Formula; Symmetry; Case; Theory; Remark; Result
polar orthorhombic (Pca21) ZrO2 with Sc on 6.25% of the cation sites and compensating vacancies on 1.56% of the O sites; -; (001) film at 0% biaxial strain, one quasi-random Zr30Sc2O63 cell, lowest unconstrained path found for polarization reversal in 32 formula units; HSE06 on r²SCAN+rVV10 geometries; "not checked against measurements; the path passes a structure below both polar states"; energy barrier for polarization reversal 32.5 meV per formula unit
glassy InGaZnO4; -; "O atom (bonded to 1 In and 3 Ga; 2.49 Å from the defect) at interstitial H (charge +1; as a hydroxyl; nearest metals Ga at 2.5 Å, Zn at 2.5 Å, Zn at 2.7 Å, Ga at 2.7 Å and Ga at 2.8 Å)"; LAK on r²SCAN geometries; "such values missed their lab check; a learned potential made the glass; includes a lasting rearrangement of the glass"; C_Q (e²qQ/h) of ¹⁷O -2.90 MHz
MoSi2 (molybdenum disilicide); #139; freestanding 0.59 nm thick membrane with (101) surface orientation, made, atomic layers: 6, termination: Si on Mo (both surfaces), as-cut outer layer spacing: 0.99 Å, adsorbate: F (ordered, top surface, 7.4 atoms/nm²), temperature: 300 K, current direction: [010], projection: atomic spheres; DFT (r2SCAN); -; "fraction of the ballistic conductance carried by the adsorbed F atoms 0.6 %; fraction of the ballistic conductance carried by layer 1 from the top (Si) 2.0 %; fraction of the ballistic conductance carried by layer 2 from the top (Mo) 28.7 %; fraction of the ballistic conductance carried by layer 3 from the top (Si) 2.6 %; fraction of the ballistic conductance carried by layer 4 from the top (Si) 2.5 %; fraction of the ballistic conductance carried by layer 5 from the top (Mo) 53.1 %"
freestanding Hf0.5Zr0.5O2 membrane with (010) faces and 6 cation layers, derived from the polar oIII polymorph (Pca2_1); -; clean slab, biaxial strain of +1.5%, polar axis along c, alternating Hf/Zr layers; r²SCAN+rVV10; "not checked against measurements; it may have no barrier to the lower form; only metastable; the k-mesh can miss a band edge"; "VBM depth below the mean vacuum level of the two faces 7.40 eV; mean electron affinity of the two faces 3.32 eV; calculated energy gap (counting any surface states) 4.08 eV"
two-atom system of uncharged Sc and Nb in free space; -; lowest unrestricted SCF solution located; scalar-relativistic MP2; unlike r2SCAN's; "net number of unpaired spins at a separation of 0.4 Å 2; net number of unpaired spins at a separation of 0.45 Å 0.00; net number of unpaired spins at a separation of 1.2 Å 2; net number of unpaired spins at a separation of 1.3 Å 2; net number of unpaired spins at a separation of 1.4 Å 2; net number of unpaired spins at a separation of 1.5 Å 2"
Si(110) with adsorbed H covering the rest of the surface; -; band of the bend of SiH bonded to three Si (4 modes per cell) at the reacting site after the step SiH3CH3(g) → SiH2CH3* + H* (at two bonded surface atoms (bare Si and bare Si)), lateral cell size 1.3 nm²; rev-vdW-DF2; the product may have lower forms; intensity-weighted average harmonic wavenumber 619 cm^-1
gaseous Mo(iPrCp)H; -; name: hydrido(isopropylcyclopentadienyl)molybdenum; PBE0-D3(BJ)//ωB97X-D3(BJ); "the singlet is spin-contaminated, so the true gap is probably about twice this; a ground state's spin is unsure"; singlet energy relative to the triplet (without ZPE) 0.23 eV
CH2CNHC(ads) on Ru(0001); -; -; RPBE//rev-vdW-DF2; the same calculation in rev-vdW-DF2 missed its lab check; ΔE_form with CH4, NH3 and H2 gases as the energy reference 4.68 eV
wurtzite Al0.75Sc0.25N with 25% Ga on the cation sublattice; -; zero stress, single Al24Sc12Ga12N48 SQS, homogeneous polarization switching via the nonpolar h-BN-like phase; DFT-PBEsol; "the same calculation in r2SCAN+rVV10 missed its lab check; real films switch at far lower fields"; "forward intrinsic coercive field (maximum-slope estimate from the switching path) 18.6 MV/cm; backward intrinsic coercive field (maximum-slope estimate from the switching path) 18.5 MV/cm"
formation of [In(C3H4N2)2(H2O)4]³⁺ from [In(C3H4N2)(H2O)5]³⁺ and C3H4N2 in water with loss of H2O; -; ligand, in any protonation state: pyrazole; ωB97M-V/SMD//B3LYP-D4 with 12 explicit outer waters; "this method missed its lab check; the method's mean absolute error on like measurements is 1.8 log units"; "decadic logarithm of the complexation constant at 25 °C 2.4; standard reaction free energy ΔG° at 25 °C -13.5 kJ/mol"
full-Heusler Au2ScAl; -; -; DFT (r2SCAN); "not checked against measurements; the lattice has imaginary phonons at 295 K in one or more functionals"; "closed hole pocket share of the Fermi surface area 61 %; relative Fermi surface area of closed electron-like pockets 39 %"
gas-phase reaction Mg(OtBu)2 + NH3 → Mg(NH2)(OtBu) + tBuOH; -; -; ωB97M(2)//PBE0-D3(BJ); not checked against measurements; reaction enthalpy at 298 K 58.6 kJ/mol